* an N vacancy near the interface of Si3N4 on the polar faces of Al0.25Ga0.75N, 5.8 Å into the Al0.25Ga0.75N from interface 2, the N face, (000-1), of Al0.25Ga0.75N against Si3N4, total charge +2, reaction: H in the N vacancy → the vacancy + H on a nearby anion: r2SCAN meta-GGA (remark: one path at one site in one model; the products have a lower arrangement; only H's modes are counted; not checked against measurements) zero-point vibrational energy (ZPVE) correction to the forward barrier height, with H -0.016 eV, zero-point vibrational energy (ZPVE) correction to the forward barrier height, deuterium case -0.011 eV, ZPE(transition state) − ZPE(final state) for hydrogen -0.157 eV, zero-point energy correction to the reverse barrier for deuterium -0.111 eV, zero-point vibrational energy (ZPVE) correction to the energy of reaction, with H 0.141 eV, zero-point energy correction to the reaction energy, with deuterium 0.100 eV
* an O vacancy near the interface of Al2O3 on As-terminated In0.5Ga0.5As(001), 5.2 Å into the amorphous Al2O3 from interface 1, the upper As-terminated (001) face of In0.5Ga0.5As against Al2O3, total charge +2, reaction: H in the O vacancy + H on a nearby anion → the vacancy + H2: r2SCAN meta-GGA (remark: one path at one site in one model; the bonds that change differ from those named; an end point may not be fully relaxed; may include a change elsewhere in the stack; the top is that of another move than the named bonds'; more than one step, with one saddle converged; the path dips below its start; the reactants have a lower arrangement; only H's modes are counted, with one too many at the saddle; not checked against measurements) zero-point vibrational energy (ZPVE) correction to the forward barrier height, with H -0.118 eV, zero-point vibrational energy (ZPVE) correction to the forward barrier height, deuterium case -0.084 eV, ZPE(transition state) − ZPE(final state) for hydrogen -0.005 eV, zero-point energy correction to the reverse barrier for deuterium -0.003 eV, zero-point vibrational energy (ZPVE) correction to the energy of reaction, with H -0.113 eV, zero-point energy correction to the reaction energy, with deuterium -0.080 eV
* V_O near the SiO2/polar-face 4H-SiC interface (model 4), 3.3 Å into the amorphous SiO2 from interface 1, the Si face, (0001), of 4H-SiC against SiO2, total charge 0, reaction: Si-Si + a free H atom → Si• + H-Si, or a bridge of H: r2SCAN meta-GGA (remark: one path at one site in one model; may include a change elsewhere in the stack; a doubtful saddle; no saddle lies above both ends; only H's modes are counted; not checked against measurements) zero-point vibrational energy (ZPVE) correction to the forward barrier height, with H 0.000 eV, zero-point vibrational energy (ZPVE) correction to the forward barrier height, deuterium case 0.000 eV, ZPE(transition state) − ZPE(final state) for hydrogen -0.213 eV, zero-point energy correction to the reverse barrier for deuterium -0.150 eV, zero-point vibrational energy (ZPVE) correction to the energy of reaction, with H 0.213 eV, zero-point energy correction to the reaction energy, with deuterium 0.150 eV
* reaction Ru(EtCp)(dmpd)* + O* → Ru(cyclo[C(CH2CH3)CCHCHCH])(dmpd)* + OH* on Ru(10-15), dmpd: 2,4-dimethylpentadienyl: rev-vdW-DF2 (remark: the barrier may be far too high, as the path may not begin at the reactant's lowest pose) ΔZPE‡ (forward) -0.23 eV
* a Si dangling bond (backed by two Si and one O) near the interface of HfSiO4 on Si(001), 0.7 Å into the Si from interface 1, the upper (001) face of Si against HfSiO4, total charge +1, reaction: Si-H + H on an anion → bare Si + H2: r2SCAN meta-GGA (remark: one path at one site in one model; the reactants have a lower arrangement; only H's modes are counted, with one too many at the saddle; the same calculation in HSE06 missed its lab check) zero-point vibrational energy (ZPVE) correction to the forward barrier height, with H -0.110 eV, zero-point vibrational energy (ZPVE) correction to the forward barrier height, deuterium case -0.078 eV, ZPE(transition state) − ZPE(final state) for hydrogen 0.051 eV, zero-point energy correction to the reverse barrier for deuterium 0.036 eV, zero-point vibrational energy (ZPVE) correction to the energy of reaction, with H -0.161 eV, zero-point energy correction to the reaction energy, with deuterium -0.114 eV
* a regular Si-O bond near the interface of nitrided SiO2 on Si(001), 0.9 Å into the amorphous SiO2 from interface 1, total charge 0, reaction: among the atoms of Si-O + HF, a step that breaks F-H and forms Si-F and O-H: r2SCAN meta-GGA (remark: one path at one site in one model; a more direct path may be much lower; only H's modes are counted, with one too many at the saddle; not checked against measurements) zero-point vibrational energy (ZPVE) correction to the forward barrier height, with H 0.009 eV, zero-point vibrational energy (ZPVE) correction to the forward barrier height, deuterium case 0.006 eV, ZPE(transition state) − ZPE(final state) for hydrogen -0.010 eV, zero-point energy correction to the reverse barrier for deuterium -0.007 eV, zero-point vibrational energy (ZPVE) correction to the energy of reaction, with H 0.019 eV, zero-point energy correction to the reaction energy, with deuterium 0.013 eV
* oxygen vacancy (V_O) in the vicinity of the β-Ga2O3(-201)/amorphous SiO2 interface, 0.4 Å into the amorphous SiO2 from interface 1, total charge +1, reaction: H in the O vacancy → the vacancy + H on a nearby anion: r2SCAN meta-GGA (remark: one path at one site in one model; an end point may not be fully relaxed; the path dips below its start; more than one step, with one saddle converged; the products have a lower arrangement; only H's modes are counted, with one too many at the saddle; not checked against measurements) zero-point vibrational energy (ZPVE) correction to the forward barrier height, with H 0.035 eV, zero-point vibrational energy (ZPVE) correction to the forward barrier height, deuterium case 0.025 eV, ZPE(transition state) − ZPE(final state) for hydrogen -0.013 eV, zero-point energy correction to the reverse barrier for deuterium -0.009 eV, zero-point vibrational energy (ZPVE) correction to the energy of reaction, with H 0.048 eV, zero-point energy correction to the reaction energy, with deuterium 0.034 eV
* a Ge dangling bond (backed by three Ge) near the interface of GeO2 on Ge(001), 0.9 Å into the Ge from interface 1, total charge 0, reaction: Ge-Cl + H2O → Ge-OH + HCl: r2SCAN meta-GGA (remark: one path at one site in one model; the products have a lower arrangement; only H's modes are counted, with one too many at the saddle; not checked against measurements) zero-point vibrational energy (ZPVE) correction to the forward barrier height, with H -0.123 eV, zero-point vibrational energy (ZPVE) correction to the forward barrier height, deuterium case -0.087 eV, ZPE(transition state) − ZPE(final state) for hydrogen -0.027 eV, zero-point energy correction to the reverse barrier for deuterium -0.019 eV, zero-point vibrational energy (ZPVE) correction to the energy of reaction, with H -0.097 eV, zero-point energy correction to the reaction energy, with deuterium -0.068 eV